Computed values

- Pd2NI (space group P42): r²SCAN theoretical band-gap energy 0.00 eV
- hexagonal gallium mononitride (space group P6_3/mmc, No. 194): PBE0@PBE theoretical band-gap energy 2.94 eV [expt.: GaN (2H, P63mc): band gap = 3.44 eV (direct)]
- orthorhombic ordered CdS0.5Se0.5 (space group Pmc2_1, No. 26): HSE theoretical band-gap energy 1.90 eV
- δ-Ni2Al3: WC theoretical band-gap energy 0.00 eV
- trigonal MoTi2Si6 (space group P-3m1, No. 164), pressurized to 5 GPa: GGA-PBE theoretical band-gap energy 0.00 eV
- monoclinic K2TaBiO6 (space group Pm, No. 6), lattice fixed to that of K2TaNbO6: DFT-LDA theoretical band-gap energy 0.00 eV
- hexagonal NaNbSe2 (space group P6_3/mmc, No. 194): PBE0@PBE theoretical band-gap energy 1.50 eV
- tetragonal Ca2TiCrO6 (space group P4/mmm, No. 123): r²SCAN theoretical band-gap energy 0.00 eV
- Cu3Sc2AlO6 (space group C2/m), on the lattice of Cu3In2AlO6: PBE0 theoretical band-gap energy 4.26 eV
- monoclinic ordered Ge0.75Sn0.25O2 (space group P2/m, No. 10): HSE06@PBE theoretical band-gap energy 3.11 eV
- trigonal InGaAlP3 (space group P3m1, No. 156), (0001)-plane biaxial strain: +1%: GGA-PBEsol theoretical band-gap energy 0.98 eV
- rhombohedral Ca2P (space group R-3m, No. 166), (0001)-plane biaxial strain: -1%: LAK theoretical band-gap energy 0.00 eV
- trigonal scandium sesquioxide (space group P-3m1, No. 164): r²SCAN theoretical band-gap energy 3.93 eV [expt.: Sc2O3 (Ia-3): band gap = 5.9 eV (single crystal)]
- monoclinic K2TaNbO6 (space group Pm, No. 6), (001)-plane biaxial strain: -0.75%: HSE06@PBE theoretical band-gap energy 3.76 eV [expt.: unstrained KTa0.5Nb0.5O3 (alloy): band gap = 3.6 eV]
- rhombohedral RbClF2 (space group R-3m, No. 166): PBE0@PBE theoretical band-gap energy 6.21 eV
- rock-salt ZnS (space group Fm-3m): revPBE (remark: doubtful: so small a gap may close between the k-points) theoretical band-gap energy 0.06 eV [expt.: ZnS (phase not stated): band gap = 3.6 eV (300 K)]
- trigonal ordered Ge0.625Si0.375 (space group P3m1, No. 156), (0001)-plane biaxial strain: +1%: HSE theoretical band-gap energy 0.78 eV
- monoclinic Y4AsO4Cl (space group P2/m, No. 10): PBE0@PBE theoretical band-gap energy 2.50 eV
- rhombohedral ordered In0.5Ga1.5O3 (space group R3, No. 146), (0001)-plane biaxial strain: -2.4%: PBE0@PBE theoretical band-gap energy 4.80 eV [expt.: In0.5Ga1.5O3 (alloy): band gap = 4.55 eV (film)]
- monoclinic Y2Sc3InN6 (space group Cm, No. 8): SCAN theoretical band-gap energy 1.02 eV
- tetragonal Ca3BN3 (space group P4/mmm, No. 123), ε = +2.25% along [100], all other strain components zero: HSE06@PBE theoretical band-gap energy 1.53 eV
- orthorhombic chromium monoboride: DFT-LDA theoretical band-gap energy 0.00 eV [expt.: band gap = 0 eV (orthorhombic, Bf type, metallic, no gap)]
- monoclinic Li2C3 (space group C2/m, No. 12), lattice fixed to that of Li2N3: rev-vdW-DF2 theoretical band-gap energy 0.00 eV
- trigonal YScAlN3 (space group P3m1, No. 156): GGA-PBE theoretical band-gap energy 0.27 eV
- rhombohedral ordered Si0.5Ge0.2Sn0.3 (space group R3m, No. 160): GGA-PBEsol theoretical band-gap energy 0.00 eV
- trigonal zinc tin nitride (space group P3m1, No. 156): HSEsol theoretical band-gap energy 0.00 eV
- orthorhombic ordered Mg0.5Zn0.5O (space group Pmc2_1, No. 26), ε_[100] = +1.6%, uniaxial: GW (G0W0 from PBEsol) theoretical band-gap energy 3.78 eV [expt.: Mg0.5Zn0.5O (alloy): band gap = 4.5 eV (film)]
- orthorhombic AlB3N3As (space group Pmm2, No. 25): HSE06@PBE theoretical band-gap energy 1.76 eV
- tetragonal BaPbZr2O6 (space group P4/mmm, No. 123), (001) biaxial strain, ε∥ = +1%, ε⊥ = 0: DFT-LDA theoretical band-gap energy 3.27 eV
- rhombohedral tetratin triphosphide (space group R-3m, No. 166): GGA-PBE theoretical band-gap energy 0.00 eV
- orthorhombic CuTaTe3 (space group Amm2, No. 38): r²SCAN theoretical band-gap energy 0.00 eV
- ZnO (space group F-43m), -3% uniaxial strain along [111]: HSE06@PBE theoretical band-gap energy 2.41 eV [expt.: unstrained ZnO (zinc blende, F-43m): band gap = 3.27 eV]